First-principles data

- SnSi4C5 (P3m1), +1.5% biaxial strain in the (0001) plane: GFN1-xTB (tight binding) theoretical minimum direct energy gap 2.718 eV
- RuCo2NiSi8 (Cmmm): DFT (PBE) (remark: doubtful: it includes the strain energy of another functional's geometry) ΔEf -0.39 eV atom⁻¹